{"compound": "reaction AlH2(Me-amd)* → AlH(Me-amd)* + H* on Ru(0001)", "system": "Me-amd: N,N'-dimethylacetamidinate", "method": "rev-vdW-DF2", "remark": "this method missed its lab check", "forward activation barrier from the adsorbed reactant [eV]": 0.03, "transition-state energy referenced to the vapour-phase reactant [eV]": -3.57}